First-principles data

formula  case  functional  remark  log10 of the uptake rate ratio of Ru(0001) to HfO₂ at 250 °C  log10 of the uptake rate ratio of Ru(0001) to HfO₂ at 400 °C  log10 of the uptake rate ratio of Ru(0001) to HfO₂ at 550 °C
bare Ru(0001) vs. a-HfO₂ (6.7 OH/nm²)  initial uptake of MoO2Cl2 with no inhibitor, p_precursor = 10 Pa  transition-state theory on rev-vdW-DF2//r2SCAN+rVV10 (no better than guessing on published processes)  this method missed its lab check on sticking probabilities; first steps on ideal surfaces, not a film's selectivity; one patch of a glass that a learned potential made; this approach missed its lab check on selectivity; uptake on Ru(0001) may be too high  0.0  0.1  0.4